Computed values

- layered perovskite Sr2Nb2O7 (Cmc21), -0.8% uniaxial strain along [001]: DFT-PBEsol (remark: doubtful) hole conductivity effective mass (directional harmonic mean) 1.849 mₑ
- tetragonal Cs2TlCl5 (I4mm), -1.5% uniaxial strain along [110]: HLE16 hole conductivity effective mass (directional harmonic mean) 3.593 mₑ
- cubic Ba6SnO8 (Fm-3m): DFT-PBEsol (remark: doubtful) hole conductivity effective mass (directional harmonic mean) 1.050 mₑ
- monoclinic C12H8O2S (C2/c), at 1 GPa: SCC-DFTB+LJ (tight binding) (remark: doubtful) hole conductivity effective mass (directional harmonic mean) 8.977 mₑ
- triclinic ordered Al0.75Ga0.25PS3Se (P1): DFT-PBEsol hole conductivity effective mass (directional harmonic mean) 0.780 mₑ
- triclinic C11H20N2O3 (P1), at 2 GPa: rMS-RPBEl (remark: doubtful) hole conductivity effective mass (directional harmonic mean) 4.835 mₑ
- Ta3NbO10 (Cm), at 8 GPa: DFT-PBEsol (remark: doubtful) hole conductivity effective mass (directional harmonic mean) 2.646 mₑ
- 2H-WTe2, at 1 GPa: LAK hole conductivity effective mass (directional harmonic mean) 0.447 mₑ, optical transition energy (median) 3.772 eV
- monoclinic ordered LaTa0.5Nb0.5N2O (Pm), on the lattice of Y2TaNbN4O2: HLE16 (remark: doubtful) hole conductivity effective mass (directional harmonic mean) 1.958 mₑ
- trigonal CsHgCoH6 (P312), at 3 GPa: DFT-r2SCAN (remark: doubtful) hole conductivity effective mass (directional harmonic mean) 7.370 mₑ
- N (Immm): HSE06+D3(BJ) (remark: doubtful) hole conductivity effective mass (directional harmonic mean) 6.880 mₑ
- orthorhombic CdBe4S3Te2 (Imm2), +2.25% shear strain between [001] and [100]: DFT-PBEsol hole conductivity effective mass (directional harmonic mean) 0.433 mₑ, E(ε) − E(0) 1.425 meV per atom, τ 1.067 GPa